{"formula": "ordered In0.5Ga0.5S", "case": "sheet, parallel-stacked bilayer, S on top of S", "xc": "PBE+D3(BJ)", "calculated smallest valence-to-conduction band gap at the same k-point [eV]": 1.705}
{"formula": "molybdenum(IV) telluride", "case": "sheet, two monolayers stacked with a 180° twist, tellurium over hollow sites", "xc": "optB88-vdW", "calculated smallest valence-to-conduction band gap at the same k-point [eV]": 1.069}
{"formula": "molybdenum(IV) selenide", "case": "sheet", "xc": "PBE", "calculated smallest valence-to-conduction band gap at the same k-point [eV]": 1.522}
{"formula": "InS", "case": "sheet, two layers, turned 180°, S over In", "xc": "optB88-vdW", "calculated smallest valence-to-conduction band gap at the same k-point [eV]": 1.209}
{"formula": "GaSe", "case": "sheet, two layers, parallel, Se over Ga", "xc": "HSE06@PBE", "calculated smallest valence-to-conduction band gap at the same k-point [eV]": 2.279}
{"formula": "ordered GaSe0.5S0.5", "case": "sheet, double layer, interlayer rotation 180°, Se at the S top site", "xc": "HSE06", "calculated smallest valence-to-conduction band gap at the same k-point [eV]": 2.816}
{"formula": "BiAsSe2Te", "case": "sheet, parallel-stacked bilayer, Te on top of Se", "xc": "HSEsol", "calculated smallest valence-to-conduction band gap at the same k-point [eV]": 1.023}
{"formula": "ordered In0.5Ga0.5Se", "case": "sheet, double layer, interlayer rotation 180°, Se at the Ga top site", "xc": "PBEsol+D3(BJ)", "calculated smallest valence-to-conduction band gap at the same k-point [eV]": 1.054}
{"formula": "zirconium disulphide", "case": "sheet", "xc": "PBE+D3(BJ)", "calculated smallest valence-to-conduction band gap at the same k-point [eV]": 1.685}
{"formula": "Sb2SeTe2", "case": "sheet, parallel bilayer, Se over a deeper Te site of the adjacent layer", "xc": "HSE06@PBE", "calculated smallest valence-to-conduction band gap at the same k-point [eV]": 0.637}
{"formula": "lead diiodide", "case": "sheet, double layer, interlayer rotation 180°, I over a subsurface I site", "xc": "HSE03", "calculated smallest valence-to-conduction band gap at the same k-point [eV]": 3.023}
{"formula": "tungsten(IV) sulfide", "case": "sheet, parallel-stacked bilayer, S on top of W", "xc": "r2SCAN+rVV10+SOC", "calculated smallest valence-to-conduction band gap at the same k-point [eV]": 1.699}
{"formula": "BiSbTe3", "case": "sheet", "xc": "HSE06", "calculated smallest valence-to-conduction band gap at the same k-point [eV]": 1.380}
{"formula": "MoSSe", "case": "sheet", "xc": "PBE+D3(BJ)", "calculated smallest valence-to-conduction band gap at the same k-point [eV]": 1.678}
{"formula": "ZrSSe", "case": "sheet", "xc": "LDA", "calculated smallest valence-to-conduction band gap at the same k-point [eV]": 1.150}
{"formula": "germanium carbide", "case": "sheet, two monolayers stacked with a 180° twist, carbon over hollow sites", "xc": "LDA", "calculated smallest valence-to-conduction band gap at the same k-point [eV]": 1.016}